Calculated properties

With LDA, we obtain for bismuth at the selenium position (Bi_Se) (next to 2 Ti and 1 Zr) in Se4TiZr [P2/m, no. 10] (6.25% Bi-doped, under -1.5% (100) epitaxial strain) a density of states within about 0.4 eV of the Fermi level of 0.409 states/eV per atom.
With HSE06@PBE, we obtain for an ε-indium sulfide(0001) slab (film 8.9 angstroms in thickness) an electron affinity of 4.83 eV.
With MACE-MPA-0 (machine-learned potential), we obtain for Al3CoTaTi [Amm2, no. 38] a formation energy of -0.30 eV per atom.
As measured, ZrO2 (phase not stated) has an electron affinity of 2.07 eV. Calculations on the (100) surface of ZrO2 [P42/nmc] (5.4 Å film) with PW91 yield an electron affinity of 2.05 eV.
With WC, we obtain for Ti3VO8 [Cm] a magnetic moment of 0.08 μB per atom.
With GGA-PBEsol, we obtain for a neutral missing platinum atom (v_Pt) in MgCu2-type Pt2Sr (24-atom simulation cell) a density of states within about 0.4 eV of the Fermi level of 0.545 states/eV per atom.
With GGA-PBE, we obtain for a neutral missing indium atom (v_In) (site 3 of 3) in Al2Ga3In3N8 [Cm, no. 8] (32-atom supercell, referenced to the pure elements) a formation energy of 5.33 eV.
With optB86b-vdW, we obtain for a (10-10) surface slab of NbP3Ta2 (~10 Å thick ({11-20} of the parent hexagonal lattice), outermost Ta replaced by W) a calculated band gap of 0.00 eV.
Calculations on CuPt-ordered AsGa2Sb [R3m, no. 160] with r²SCAN yield a lattice constant a of 4.177 Å and a lattice constant c of 20.48 Å.
Calculations on germanium at the arsenic position (Ge_As) in AlAsTe2Zr2 [P-4m2, no. 115] (25% Ge doping) with rev-vdW-DF2 yield a density of states within about 0.4 eV of the Fermi level of 0.278 states/eV per atom.
Calculations on an Al2InSb3(11-20) slab [P3m1, no. 156] (film 4.5 angstroms in thickness) with AM05 yield a calculated band gap of 1.43 eV.
With GGA-PBE, we obtain for an AlGaP3Tl(0 1 0) slab [Imm2, no. 44] (film 4.0 angstroms in thickness) an ionization energy of 5.29 eV.
With GGA-PBEsol, we obtain for nickel at the ruthenium position (Ni_Ru) (site 2 of 2) in NbRu3 [P4/mmm, no. 123] (biaxial ε∥ = -1.6% on (001), doping level 1/24) a density of states within about 0.4 eV of the Fermi level of 1.033 states/eV per atom.
Calculations on a free-standing 2D crystal of AgBr4Sc [P2/m, no. 10] (layer number N = 1) with LDA yield an ionization energy of 6.17 eV.
Calculations on an Au2In3Sn(10-11) slab [R-3m, no. 166] (film 12.0 angstroms in thickness) with GGA-PBEsol yield a work function of 4.17 eV.
Calculations on a sheet of 3R-MoSe2 [R3m] (1 layer) with rev-vdW-DF2 yield an electron affinity of 4.03 eV.